Au<sub>4</sub>In<sub>3</sub>Sn<sub>3</sub>Sb<sub>2</sub> in R3m, +1% biaxial strain in the (0001) plane, other dimensions held by HSE06 => computed bandgap energy 0.00 eV
Zr<sub>8</sub>In<sub>4</sub>Cd<sub>3</sub>Ga in I4/mmm, -1.5% uniaxial strain along [001] by r²SCAN => DOS near E<sub>F</sub> (about ±0.4 eV) 0.683 states/eV per atom, elastic strain energy 1.203 meV atom⁻¹, axial stress under uniaxial loading (tensile positive) -1.213 GPa
ScPt<sub>2</sub>Zn<sub>2</sub> in P4/mmm by PBEsol => density ρ 11.42 g/cc, avg. NN distance r<sub>NN</sub> 2.630 Å, cell parameter a 3.629 Å, lattice parameter c 6.245 Å, average of the 16 shortest interatomic distances from the Sc site 3.245 Å
TiIn<sub>2</sub>AlO<sub>6</sub> in R3, +2% biaxial strain in the (0001) plane by r²SCAN => V/N 11.2 Å3/atom